DFT results

With r2SCAN meta-GGA, we obtain for NaLuSn [F-43m] a formation energy per atom of -0.33 eV/atom.

With r²SCAN+rVV10, we obtain for Li2Si6O13 [C2] a formation energy per atom of -2.93 eV/atom.

Calculations on CuSnTaS$_{5}$ [P2$_{1}$/m] with r²SCAN+rVV10 yield a formation energy per atom of -0.73 eV/atom.

With r2SCAN meta-GGA, we obtain for CaIr2B2 [Fddd] a formation energy per atom of -0.78 eV/atom.

Calculations on BaGe [Cmcm] with r²SCAN+rVV10 yield a formation energy per atom of -0.74 eV/atom.

With r2SCAN meta-GGA, we obtain for PbSnO$_{3}$ [R-3] a formation energy per atom of -1.62 eV/atom.

Calculations on AgGaGeS$_{4}$ [I-4] with r2SCAN meta-GGA yield a formation energy per atom of -0.54 eV/atom.

Calculations on B2 O4 Zn1 [C2] with r²SCAN+rVV10 yield a formation energy per atom of -2.30 eV/atom.

Calculations on ordered Rb$_{0.5}$K$_{0.5}$IO$_{3}$ [R3m] with r2SCAN meta-GGA yield a formation energy per atom of -0.99 eV/atom.

Calculations on Li$_{3}$S [P6$_{3}$/m] with r2SCAN meta-GGA yield a formation energy per atom of -1.02 eV/atom.

With r2SCAN meta-GGA, we obtain for LuBi2ReO8 [P1] a formation energy per atom of -2.00 eV/atom.

With r2SCAN meta-GGA, we obtain for KGaSnO$_{4}$ [Pna2$_{1}$] a formation energy per atom of -1.84 eV/atom.